According to PBEsol+DMFT, MgScNi in No. 123 has a largest long-lived d-shell local moment in the paramagnetic state of 0.064 μ_B, a largest instantaneous d-shell magnetic moment of 0.969 μ_B and a m*/m_band of 1.119.
At the PBEsol+DMFT level, Co_Ge in magnesium germanium diarsenide in No. 122 (1 out of 10) shows a largest long-lived d-shell local moment in the paramagnetic state of 0.876 μ_B and a largest instantaneous d-shell magnetic moment of 1.631 μ_B.